Computed values

formula  symmetry  case  method  E_form [eV]
HfZr₂SiO₈  I4̄, no. 82  point defect V_O[0] (4-fold site), 24-atom cell, μi = μi(pure element)  GGA-PBEsol  5.85
TaSi₂  Fddd, no. 70  point defect Bᵢ[0], 36-atom host supercell, Ta-rich regime  PET-OMAD-S (machine-learned potential)  2.37
rhombohedral LaOF  R3̄m, no. 166  point defect Cuᵢ[0], 24-atom cell, μi = μi(pure element)  r²SCAN  4.43
Ti₂CSn MAX phase  P6₃/mmc, no. 194  point defect Tiᵢ[0], 32-atom cell, μi = μi(pure element)  SevenNet-l3i5 (machine-learned potential)  3.90
TiSn2S4Se2  P-3m1  neutral Ti vacancy, 36-atom cell, from the pure elements  PBE+D3(BJ)  7.02
rutile GeO2  P42/mnm  neutral Ge vacancy, 48-atom cell, O-rich  GGA-PBEsol  6.67
AlB2-type MnB₂  -  point defect V_B[0], 24-atom host supercell, B-rich regime  MACE-MPA-0 (machine-learned potential)  0.14
HgCdSTe  P4̄m2, no. 115  point defect V_Te[0] (next to 4 Hg), 32-atom cell, μi = μi(pure element)  r²SCAN  1.15